First-principles data

The (110) face of tetragonal VRh₃Ga₂ in P4/mmm, tetragonal (8.0 Å slab) was studied in DFT-r2SCAN, where its work function equals 4.74 eV.
Within HISS, a (110) film of WRu2Si (about 8 Å thick (on the ordered crystal's own axes), with Co for the outermost Ru) is found to have a work function of 4.55 eV.
The (110) surface of IrIn3 in Pnma (8.3 Å film) was studied in DFT-r2SCAN, where its work function equals 4.14 eV.
The (010) surface of LaNi2Zn5 in Immm (7.2 Å film) was studied in DFT-r2SCAN, where its work function equals 3.93 eV.
The (110) face of monoclinic CaMgAuIn in C2/m, monoclinic (4.1 Å slab) was studied in rMS-RPBEl, where its work function equals 2.83 eV.
Within DFT-PBEsol, the (101̄0) face of rhombohedral MgHfSn₂ in R3̄m, rhombohedral (5.7 Å slab) is found to have a work function of 3.84 eV.
Within DFT-PBEsol, the (101̄1) face of rhombohedral V₄Pt in R3̄m, rhombohedral (7.0 Å slab) is found to have a work function of 3.61 eV.
The (101̄1) face of rhombohedral Pd₂AgSn₄ in R3̄m, rhombohedral (7.5 Å slab) was studied in DFT-r2SCAN, where its work function equals 4.35 eV.
The (001) face of orthorhombic HfCoGe in Pnma, orthorhombic (14.2 Å slab) was studied in vdW-DF-C09, where its work function equals 3.48 eV.
Within MGGAC, a two-dimensional (2D) nanosheet of trigonal CuAs₂Se in P3m1, trigonal (1L) (remark: doubtful) is found to have a work function of 4.49 eV.
Within DFT-r2SCAN, Va_{Ga}× (site 7 of 8) in a sheet of Ga₄Te₂SeS (32 atoms/cell) (remark: doubtful) is found to have a work function of 5.67 eV.
The (110) face of monoclinic In₅Sn₆ in C2/m, monoclinic (16.2 Å slab) was studied in DFT-PBEsol, where its work function equals 4.10 eV.
A slab model of the (112̄0) surface of BaRhCu₂ (approximately 8 Å thick, indexed in the ordered unit cell, with Pd on the outermost Cu sites) was studied in DFT (LDA), where its work function equals 3.46 eV.
A slab model of the (101̄0) surface of Y₃Ni₂CuAl₃ (approximately 12 Å thick, indexed in the ordered unit cell, with La on the outermost Y sites) was studied in DFT-PBEsol, where its work function equals 2.59 eV.
The (11-20) surface of Y3PtZn2 in P-3m1 (9.8 Å film) was studied in DFT-r2SCAN, where its work function equals 3.50 eV.
Within DFT-r2SCAN, the (101) face of tetragonal La₃Ti₂N₆ in I4/mmm, tetragonal (7.7 Å slab) is found to have a work function of 4.07 eV.
Within optB88-vdW, a slab model of the (112̄0) surface of Ta₄SnC₂P (approximately 8 Å thick, indexed in the ordered unit cell, with Al on the outermost Sn sites) is found to have a work function of 4.41 eV.
The (100) surface of IrZn8 in I4/mmm (8.1 Å film) was studied in DFT-HSE06, where its work function equals 3.79 eV.
Within DFT-PBEsol, the (110) face of tetragonal HfZr₂CN₂ in I4/mmm, tetragonal (9.1 Å slab) is found to have a work function of 2.59 eV.
Within SG4, the (110) face of orthorhombic ScAg₂Zn in Cmcm, orthorhombic (10.2 Å slab) is found to have a work function of 3.64 eV.
Within optB86b-vdW, the (001) face of cubic PuSb in Fm3̄m, cubic (9.2 Å slab) is found to have a work function of 4.10 eV.
Within DFT-r2SCAN, a (010) film of Ti2Al (about 9 Å thick) is found to have a work function of 4.43 eV.
Within DFT-r2SCAN, the (100) surface of Ni3Fe in P4/nmm (4.9 Å film) is found to have a work function of 4.28 eV.
The (110) face of tetragonal Y₂ZnAl in P4/mmm, tetragonal (5.0 Å slab) was studied in r2SCAN+SOC, where its work function equals 3.36 eV.
A (100) film of Au3Sn4 (about 8 Å thick (on the ordered crystal's own axes), with Bi for the outermost Sn) was studied in DFT-PBEsol, where its work function equals 4.19 eV.
Within DFT-r2SCAN, the (110) face of tetragonal Zr₃Te in P4/mmm, tetragonal (7.8 Å slab) is found to have a work function of 3.72 eV.
The (100) face of monoclinic Au₈Ag₃ in C2/m, monoclinic (8.8 Å slab) was studied in DFT-HSE06, where its work function equals 4.76 eV.
The (0001) face of rhombohedral La₂Pd₆B in R3̄m, rhombohedral (20.5 Å slab) was studied in optPBE-vdW, where its work function equals 3.98 eV.
The (010) face of orthorhombic USi in Pnma, orthorhombic (3.5 Å slab) was studied in DFT-PBEsol, where its work function equals 4.51 eV.
Within DFT-r2SCAN, the (100) face of tetragonal NiAgCu₅ in I4mm, tetragonal (3.9 Å slab) (remark: doubtful) is found to have a work function of 4.33 eV.
Within DFT-HSE06, the (100) face of tetragonal Nb₂Cu in P4/nmm, tetragonal (8.1 Å slab) is found to have a work function of 3.52 eV.
The (110) face of orthorhombic PdNi₃B₂ in Fmm2, orthorhombic (3.7 Å slab) was studied in SCAN+rVV10, where its work function equals 4.83 eV.